According to r2SCAN meta-GGA, Hf2 Pt2 Y1 [I4/mmm, tetragonal] has an yttrium 4d density of states at the Fermi energy per eV per yttrium atom of 1.10, a hafnium 5d density of states at the Fermi energy per eV per hafnium atom of 0.52 and a platinum 5d density of states at the Fermi energy per eV per platinum atom of 0.15.
According to r2SCAN meta-GGA, Ba2CaGa3Sn4 [P-4m2] has a barium 5d density of states at the Fermi energy per eV per barium atom of 0.38, a calcium 3d density of states at the Fermi energy per eV per calcium atom of 0.36, a gallium 4s density of states at the Fermi energy per eV per gallium atom of 0.18, a gallium 4p density of states at the Fermi energy per eV per gallium atom of 0.34, a tin 5s density of states at the Fermi energy per eV per tin atom of 0.093 and a tin 5p density of states at the Fermi energy per eV per tin atom of 0.35.
According to r2SCAN meta-GGA, Au8 Ca3 Si3 [C2/m, monoclinic] has a calcium 3d density of states at the Fermi energy per eV per calcium atom of 0.33, a gold 5d density of states at the Fermi energy per eV per gold atom of 0.10 and a silicon 3p density of states at the Fermi energy per eV per silicon atom of 0.53.
According to r2SCAN meta-GGA, Ba1 La2 O5 Sc1 [Immm, orthorhombic] has a barium 5d density of states at the Fermi energy per eV per barium atom of 0.43, a lanthanum 5d density of states at the Fermi energy per eV per lanthanum atom of 0.28, a lanthanum 4f density of states at the Fermi energy per eV per lanthanum atom of 0.057, a scandium 3d density of states at the Fermi energy per eV per scandium atom of 0.049 and an oxygen 2p density of states at the Fermi energy per eV per oxygen atom of 0.029.
According to r2SCAN meta-GGA, Ir2 Nb3 Pd1 [P4/mmm, tetragonal] has a niobium 4d density of states at the Fermi energy per eV per niobium atom of 1.01, an iridium 5d density of states at the Fermi energy per eV per iridium atom of 0.45 and a palladium 4d density of states at the Fermi energy per eV per palladium atom of 0.23.
At the r2SCAN meta-GGA level, Ta2VB2 [P4/mbm] shows a tantalum 5d density of states at the Fermi energy per eV per tantalum atom of 0.24, a vanadium 3d density of states at the Fermi energy per eV per vanadium atom of 0.69 and a boron 2p density of states at the Fermi energy per eV per boron atom of 0.068.
According to r2SCAN meta-GGA, ordered Hf$_{0.5}$Zr$_{0.5}$ [C2/m, monoclinic] has a hafnium 5d density of states at the Fermi energy per eV per hafnium atom of 0.60 and a zirconium 4d density of states at the Fermi energy per eV per zirconium atom of 0.63.
At the r2SCAN meta-GGA level, Al2 Ga1 Sr1 Zn1 [I4mm, tetragonal] shows a strontium 4d density of states at the Fermi energy per eV per strontium atom of 0.32, a zinc 3d density of states at the Fermi energy per eV per zinc atom of 0.010, a gallium 4s density of states at the Fermi energy per eV per gallium atom of 0.007, a gallium 4p density of states at the Fermi energy per eV per gallium atom of 0.19 and an aluminum 3p density of states at the Fermi energy per eV per aluminum atom of 0.21.
At the r2SCAN meta-GGA level, In1 Pt2 Zr1 [Fm-3m, cubic] shows a platinum 5d density of states at the Fermi energy per eV per platinum atom of 0.35, a zirconium 4d density of states at the Fermi energy per eV per zirconium atom of 0.76, an indium 5s density of states at the Fermi energy per eV per indium atom of 0.049 and an indium 5p density of states at the Fermi energy per eV per indium atom of 0.37.
According to r2SCAN meta-GGA, Ca1 Cu1 La1 Rh1 [Amm2, orthorhombic] has a calcium 3d density of states at the Fermi energy per eV per calcium atom of 0.30, a lanthanum 5d density of states at the Fermi energy per eV per lanthanum atom of 0.76, a lanthanum 4f density of states at the Fermi energy per eV per lanthanum atom of 0.065, a rhodium 4d density of states at the Fermi energy per eV per rhodium atom of 0.32 and a copper 3d density of states at the Fermi energy per eV per copper atom of 0.054.
At the r2SCAN meta-GGA level, In4 Ir1 Mg1 [I4/mcm, tetragonal] shows an iridium 5d density of states at the Fermi energy per eV per iridium atom of 0.39, an indium 5s density of states at the Fermi energy per eV per indium atom of 0.096 and an indium 5p density of states at the Fermi energy per eV per indium atom of 0.36.
According to r2SCAN meta-GGA, Al1 Mn8 Ta3 [P3m1, trigonal] has a tantalum 5d density of states at the Fermi energy per eV per tantalum atom of 0.57, a manganese 3d density of states at the Fermi energy per eV per manganese atom of 0.52 and an aluminum 3p density of states at the Fermi energy per eV per aluminum atom of 0.12.
According to r2SCAN+rVV10, La4As2PTe [P2/m] has a tellurium 5p density of states at the Fermi energy per eV per tellurium atom of 0.050.
At the r2SCAN meta-GGA level, ScPtCu [Cmcm] shows a scandium 3d density of states at the Fermi energy per eV per scandium atom of 0.55, a platinum 5d density of states at the Fermi energy per eV per platinum atom of 0.11 and a copper 3d density of states at the Fermi energy per eV per copper atom of 0.093.
At the r2SCAN meta-GGA level, Co1 Er1 Ge1 [Pnma, orthorhombic] shows an erbium 5d density of states at the Fermi energy per eV per erbium atom of 0.33, a cobalt 3d density of states at the Fermi energy per eV per cobalt atom of 0.55, a germanium 4s density of states at the Fermi energy per eV per germanium atom of 0.015 and a germanium 4p density of states at the Fermi energy per eV per germanium atom of 0.20.
At the r2SCAN+rVV10 level, La2AsSe [R-3m] shows a lanthanum 5d density of states at the Fermi energy per eV per lanthanum atom of 0.58, a lanthanum 4f density of states at the Fermi energy per eV per lanthanum atom of 0.10, an arsenic 4s density of states at the Fermi energy per eV per arsenic atom of 0.001, an arsenic 4p density of states at the Fermi energy per eV per arsenic atom of 0.066 and a selenium 4p density of states at the Fermi energy per eV per selenium atom of 0.058.